Simulation summary

PdPtTaTi (No. 99)
functional: r2SCAN
Re ε_r at 633 nm wavelength: -0.94
ε_2 at 633 nm: 24

Bi2Sc (No. 139)
functional: r2SCAN+rVV10
Re ε_r at 633 nm wavelength: -5.4
ε_2 at 633 nm: 21

Sc2Zn3Ga4 (Cmce)
functional: r2SCAN
Re ε_r at 633 nm wavelength: -5.7
ε_2 at 633 nm: 27

GeLiNd (No. 189)
functional: r2SCAN
Re ε_r at 633 nm wavelength: 12
ε_2 at 633 nm: 23

CNSc6Sn2 (No. 123)
functional: r2SCAN
Re ε_r at 633 nm wavelength: 4.9
ε_2 at 633 nm: 10

CaSb5Sc4 (No. 71)
functional: r2SCAN+rVV10
Re ε_r at 633 nm wavelength: 7.1
ε_2 at 633 nm: 12

Ni3In2Se2 (R-3m)
functional: r2SCAN
Re ε_r at 633 nm wavelength: 5.1
ε_2 at 633 nm: 14

Pd2RuY5 (No. 55)
functional: r2SCAN
Re ε_r at 633 nm wavelength: -0.52
ε_2 at 633 nm: 14

AgAuCuMg (No. 129)
functional: r2SCAN
Re ε_r at 633 nm wavelength: -16
ε_2 at 633 nm: 4.6

Ba2Sn3Zn6 (No. 189)
functional: r2SCAN
Re ε_r at 633 nm wavelength: 14
ε_2 at 633 nm: 27

B20Ni21Zn2 (No. 139)
functional: r2SCAN
Re ε_r at 633 nm wavelength: 5.9
ε_2 at 633 nm: 14

As2La6P3S (No. 12)
functional: r2SCAN+rVV10
Re ε_r at 633 nm wavelength: 8.4
ε_2 at 633 nm: 7.0

C2Hf4SbSi (No. 187)
functional: r2SCAN
Re ε_r at 633 nm wavelength: -0.81
ε_2 at 633 nm: 17

Mg8Ga2Si (C2/m)
functional: r2SCAN
Re ε_r at 633 nm wavelength: -11
ε_2 at 633 nm: 38

Pd4Si4Sr (No. 137)
functional: r2SCAN
Re ε_r at 633 nm wavelength: 2.2
ε_2 at 633 nm: 21

AlPt15Sn4 (No. 123)
functional: r2SCAN
Re ε_r at 633 nm wavelength: 15
ε_2 at 633 nm: 44

Y3Pt2 (P-3m1)
functional: r2SCAN
Re ε_r at 633 nm wavelength: -3.7
ε_2 at 633 nm: 13

EuAuGe (Imm2)
functional: r2SCAN
Re ε_r at 633 nm wavelength: 9.5
ε_2 at 633 nm: 16

CaCu4As2 (P42/mnm)
functional: r2SCAN
Re ε_r at 633 nm wavelength: 8.9
ε_2 at 633 nm: 23

MgPd8Y3 (No. 160)
functional: r2SCAN
Re ε_r at 633 nm wavelength: -0.67
ε_2 at 633 nm: 23

Hf5ScZr2 (No. 42)
functional: r2SCAN
Re ε_r at 633 nm wavelength: 5.9
ε_2 at 633 nm: 26

MoNb3V8 (No. 156)
functional: r2SCAN
Re ε_r at 633 nm wavelength: 2.3
ε_2 at 633 nm: 40

AuBa2Bi5 (No. 107)
functional: r2SCAN+rVV10
Re ε_r at 633 nm wavelength: -10
ε_2 at 633 nm: 14

orthorhombic Re2U
functional: r2SCAN
Re ε_r at 633 nm wavelength: -2.5
ε_2 at 633 nm: 38

CuInRuSc (No. 47)
functional: r2SCAN
Re ε_r at 633 nm wavelength: 3.9
ε_2 at 633 nm: 17

AlNiTa4 (No. 124)
functional: r2SCAN
Re ε_r at 633 nm wavelength: 0.25
ε_2 at 633 nm: 26

La2Pd2GeP (P-6m2)
functional: r2SCAN
Re ε_r at 633 nm wavelength: 2.5
ε_2 at 633 nm: 13

Ag2Ba3In (No. 65)
functional: r2SCAN
Re ε_r at 633 nm wavelength: -1.1
ε_2 at 633 nm: 7.8

Ag6ZnIn (P4/mmm)
functional: r2SCAN
Re ε_r at 633 nm wavelength: -20
ε_2 at 633 nm: 9.3

Au3Ba2Zn6 (No. 189)
functional: r2SCAN
Re ε_r at 633 nm wavelength: -13
ε_2 at 633 nm: 18

GaNbNiRu (No. 119)
functional: r2SCAN
Re ε_r at 633 nm wavelength: 9.4
ε_2 at 633 nm: 34

Ca2GaOSr (No. 123)
functional: r2SCAN
Re ε_r at 633 nm wavelength: 6.9
ε_2 at 633 nm: 8.0